{"formula": "hexagonal perovskite CsMgCl3", "case": "biaxial ε∥ = -0.5%, (0001) plane", "xc": "PET-MAD-S 1.6+D3(BJ) (machine-learned potential)", "volume [Å³/atom]": 27.4}
{"formula": "rhombohedral CuZrO3", "sg": "R3", "xc": "SevenNet-0 (machine-learned potential)", "remark": "not the ground state", "volume [Å³/atom]": 11.8}
{"formula": "orthorhombic TiTa", "sg": "Cmmm", "case": "-2.4% uniaxial strain parallel to [100]", "xc": "EAM (force field)", "volume [Å³/atom]": 17.8}
{"formula": "tetragonal Fe2PtPd", "sg": "P4/mmm", "case": "ferromagnetic (110) planes stacked antiferromagnetically", "xc": "PBE", "volume [Å³/atom]": 13.9}